Computed values

r²SCAN+rVV10 predicts that a cubic GeTe(100)/hexagonal SrAgP(10$\bar{1}$4) junction, lattice match 3 has a work of separation (WoS) of 0.962 J m-2, a shortest interfacial contact distance of 2.36 Å and an interface dipole of 0.988 eV.
r²SCAN+rVV10 with HSE06 band edges gives the tetragonal CuInS$_{2}$(110)/tetragonal Si$_{3}$Ge(112) [diamond structure (110)] heterojunction a VBO (CuInS$_{2}$ relative to Si$_{3}$Ge) of -0.760 eV and a CBO (CuInS$_{2}$ relative to Si$_{3}$Ge) of -0.397 eV.